1. ordered Hf₀.₂₅Ti₀.₇₅O₂ (space group Immm, no. 71): PBE0 energy of mixing from TiO2 and HfO2 in the P42/mnm structure 21.95 meV/atom